{"compound": "intermediate complex in the ligand exchange ZrF₄ + Al(CH₃)₃ → Zr(CH₃)F₃ + Al(CH₃)₂F in the gas phase", "system": "in the singlet state, with the new bonds and those yet to be cleaved", "method": "PW6B95-D3(BJ)//ωB97X-D3(BJ)", "remark": "not checked against measurements", "H − H(separated reactants) at 298 K [kJ mol⁻¹]": -94.3}
{"compound": "an isolated pair of neutral Sc and Xe atoms", "system": "lowest electronic state found, relative to the separate atoms", "method": "scalar-relativistic CCSD(T)", "remark": "not checked against measurements", "V(r = 2.6 Å) [eV]": 0.994, "V(r = 2.8 Å) [eV]": 0.586, "V(r = 3 Å) [eV]": 0.366, "V(r = 3.25 Å) [eV]": 0.207, "V(r = 3.5 Å) [eV]": 0.112, "V(r = 3.75 Å) [eV]": 0.052}
{"compound": "5-layer stack of BN in Ab Ba Ac Ca Ac stacking", "system": "stacking sequence read from the bottom up, capital letters denote anions", "method": "HSE06 on r2SCAN+rVV10 geometries", "remark": "not checked against measurements", "⟨φ⟩_2 − ⟨φ⟩_1 (layer averages of the electrostatic potential at the atoms, numbered from the lowest layer) [mV]": 23.2, "⟨φ⟩_3 − ⟨φ⟩_2 (layer averages of the electrostatic potential at the atoms, numbered from the lowest layer) [mV]": 115.1, "⟨φ⟩_4 − ⟨φ⟩_3 (layer averages of the electrostatic potential at the atoms, numbered from the lowest layer) [mV]": 2.5, "⟨φ⟩_5 − ⟨φ⟩_4 (layer averages of the electrostatic potential at the atoms, numbered from the lowest layer) [mV]": -21.9}
{"compound": "aqueous Si(NH₂)₃-CH₂SiH₃ + OH⁻ reaction (Si–C cleavage, SiCN cluster model)", "system": "3 additional explicit water molecules, 1 M etchant, associative mechanism", "method": "PBE0-D3(BJ)/SMD//B3LYP-D4", "remark": "this method missed its lab check; the change with temperature is unreliable", "log₁₀(k_TST/s⁻¹) per bond (80 °C, [etchant] = 1 M)": -4.2}
{"compound": "gas-phase ion-pair formation e⁻ + InMe2(SiH3) → InMe(SiH3)⁺ + CH3⁻ + e⁻", "method": "CCSD(T)//ωB97X-D3(BJ)", "remark": "not checked against measurements", "thermodynamic threshold (T = 0 K) [eV]": 8.54}
{"compound": "ruthenium monosilicide (RuSi)", "space_group": "#221", "method": "PBEsol on rescaled r2SCAN geometries", "remark": "not checked against measurements", "bulk ballistic G/A along [010] (T = 300 K) [×10¹⁵ S/m²]": 0.455}
{"compound": "isolated neutral Co–Hf atom pair", "system": "lowest-energy electronic solution found, vs. two non-interacting atoms", "method": "scalar-relativistic PBE0", "remark": "not checked against measurements", "V(r = 0.3 Å) [eV]": 10602.0, "V(r = 0.35 Å) [eV]": 7011.7, "V(r = 0.4 Å) [eV]": 4722.8, "V(r = 0.45 Å) [eV]": 3273.2, "V(r = 0.5 Å) [eV]": 2333.6, "V(r = 0.6 Å) [eV]": 1248.8}
{"compound": "one Cl atom replacing one O atom in a-InGaZnO₄", "system": "O site originally coordinated by Zn (1.96 Å) and two In (2.03, 2.08 Å), EF at the CBM, referenced to ½Cl₂ and ½O₂", "method": "r2SCAN", "remark": "a learned potential made the glass; not checked against measurements; one site in one model", "energy of formation for charge state +1 [eV]": 1.04}
{"compound": "gas-phase reaction HfCl3(NCO) → HfCl3 + NCO", "method": "a collision-limit estimate on ωB97M(2)//PBE0-D3(BJ)", "remark": "not checked against measurements", "upper bound on log10(k∞/s⁻¹) at 200 °C": -39.1, "upper bound on log10(k∞/s⁻¹) at 300 °C": -29.1, "upper bound on log10(k∞/s⁻¹) at 400 °C": -22.0}
{"compound": "the gas-phase reaction cyclo[CH(CH3)CH2CH2CH2CH2] → cyclo[CH2CH2CH2CH2CH] + CH3", "method": "a collision-limit estimate on PBE0-D3(BJ) with Lindemann falloff", "remark": "not checked against measurements", "log10 of the upper limit to the rate constant in s⁻¹ at 300 °C in 100 Pa of N₂": -12.5}
{"compound": "the reaction Al(CH2CHCH2)Cl* → Al(CH2CHCH2)* + Cl* on Al/Rh-terminated RhAl(110)", "method": "optB88-vdW//rev-vdW-DF2", "remark": "this method puts whole depositions too far uphill", "surface reaction energy ΔE, each adsorbate in its own cell [eV]": 0.48}
{"compound": "P42/nmc-phase HfO₂ whose cation sites are 6.25% Gd and whose O sites are 1.56% vacant, the vacancies compensating the dopant", "system": "epitaxially strained to the (001) plane of the polar phase at -2% biaxial strain, in its own lowest-energy orientation, single Hf₃₀Gd₂O₆₃ SQS", "method": "LDA", "remark": "the same calculation in r2SCAN+rVV10 missed its lab check; functionals disagree widely", "mean static dielectric constant at fixed strain": 35.1, "clamped out-of-plane static dielectric constant with the c axis lying in the film plane": 39.4, "ε_min^S (static, smallest principal value)": 22.4, "intermediate principal value of the clamped static dielectric tensor": 36.2, "largest eigenvalue of the static dielectric tensor at fixed strain": 46.6}